Computed values

At the r2SCAN+rVV10 level, LiBaMgAlSiN4 (P42) shows a volume per atom of 12 Å³ per atom.